- Li9Al4 (P-1), Fe substituting for Al (site 2 of 2), 1 in 8: PET-OMat-S (machine-learned potential) ΔE_sub 1.82 eV
- Cr3Si-type V₃Au, nickel incorporated on the gold sublattice, substituted fraction x = 1/8: PBEsol ΔE_sub -0.27 eV
- Mo₂S₃Te (P3m1), rhenium incorporated on the molybdenum sublattice (next to 6 S), substituted fraction x = 1/8: r2SCAN+rVV10 (remark: doubtful: it includes the strain energy of another functional's geometry) ΔE_sub 1.87 eV
- Ge₇Si₉ (Pm), phosphorus incorporated on the silicon sublattice (site 5 of 9), substituted fraction x = 1/18: PBE (remark: doubtful: it includes the strain energy of another functional's geometry) ΔE_sub 0.34 eV
- zinc-blende gallium antimonide (F-43m), selenium incorporated on the antimony sublattice, substituted fraction x = 1/16: PET-OMAD-S (machine-learned potential) ΔE_sub -0.50 eV
- full-Heusler Co₂ZrGa, lead incorporated on the gallium sublattice, substituted fraction x = 1/8: PET-OMat-S (machine-learned potential) ΔE_sub 1.70 eV
- InGaS2 (R3m), Sn substituting for Ga, 1 in 7: PBE+D3 ΔE_sub 1.50 eV
- Ga₄P₃As (R-3m), silicon incorporated on the arsenic sublattice, substituted fraction x = 1/4: PBE+D3 ΔE_sub 0.99 eV
- ZrCuSiAs (P4/nmm), phosphorus incorporated on the arsenic sublattice, substituted fraction x = 1/8: PET-OMat-S (machine-learned potential) ΔE_sub -0.44 eV
- greenockite (cadmium sulfide), arsenic incorporated on the sulfur sublattice, substituted fraction x = 1/24: PBEsol ΔE_sub 2.51 eV
- phenacite-type germanium nitride, carbon incorporated on the nitrogen sublattice (site 2 of 2), substituted fraction x = 1/16: PBE+D3(BJ) (remark: doubtful: it includes the strain energy of another functional's geometry) ΔE_sub 2.53 eV
- Pt (Fm-3m), Au substituting for Pt, 1 in 27: PBE ΔE_sub 0.29 eV